Calculations on the reaction O-Ta(OEt)4* + H2O → O-Ta(OH)(OEt)3* + EtOH (co-reactant's ligand exchange; following O-H* + Ta(OEt)5 → O-Ta(OEt)4* + EtOH; the grafted Ta is bonded to one O and one OH of the surface) on (101) face of α-cristobalite (SiO2) bearing 4.9 single silanols (≡Si–OH) per square nanometre (lateral cell size 1.63 nm²) with r2SCAN+rVV10 yield a ZPE correction to the activation energy relative to the adsorbed state of -0.08 eV, a ZPE correction to the TS energy (relative to separated reactants) of 0.03 eV, a ZPE correction to the pre-reaction adsorption energy of 0.11 eV and a ZPE(separated products) − ZPE(separated reactants) of 0.03 eV.
With r2SCAN+rVV10, we obtain for the reaction N-ZrCl(NH2)2* + NH3 → N-Zr(NH2)3* + HCl (co-reactant's ligand exchange; following N-H* + ZrCl4 → N-ZrCl3* + HCl and then N-ZrCl3* + NH3 → N-ZrCl2(NH2)* + HCl and then N-ZrCl2(NH2)* + NH3 → N-ZrCl(NH2)2* + HCl; the grafted Zr is bonded to one N and three NH2 of the surface) on β-Si3N4(0001) with respective NH2 and NH surface densities of 6.0 and 6.0 nm⁻² (lateral cell size 1.50 nm²) a ZPE correction to the activation energy relative to the adsorbed state of 0.01 eV, a ZPE correction to the TS energy (relative to separated reactants) of 0.08 eV, a ZPE correction to the pre-reaction adsorption energy of 0.07 eV and a ZPE(separated products) − ZPE(separated reactants) of -0.11 eV.
With r2SCAN+rVV10, we obtain for the reaction Si3H8(g) → SiH(SiH3)2* + H* (dissociative adsorption; SiH(SiH3)2 goes to the Si adatom and H to the Si rest atom) at an adatom and the nearest rest atom (bare Si and bare Si) on clean Si(111)-(2×2) adatom reconstruction (lateral cell size 1.54 nm²) a ZPE correction to the activation energy relative to the adsorbed state of -0.07 eV, a ZPE correction to the TS energy (relative to separated reactants) of -0.07 eV, a ZPE correction to the pre-reaction adsorption energy of 0.00 eV and a zero-point correction to the reaction energy from the separated reactants to the product of 0.05 eV.
With r2SCAN+rVV10, we obtain for the reaction Si(SiH3)4(g) → Si(SiH3)3* + SiH3* (dissociative adsorption; Si(SiH3)3 goes to the Ge adatom and SiH3 to the Ge rest atom) at an adatom and the nearest rest atom (bare Ge and bare Ge) on clean Ge(111)-2×2 with adatoms (1.66 nm² cell) a ZPE correction to the activation barrier, relative to the adsorbed state of -0.01 eV, a ZPE correction to the transition state energy, referenced to the separated reactants of -0.01 eV, a ZPE correction to the adsorption energy of the unreacted adsorbed state of 0.00 eV and a zero-point energy correction to the reaction energy from the separated reactants to the product of 0.02 eV.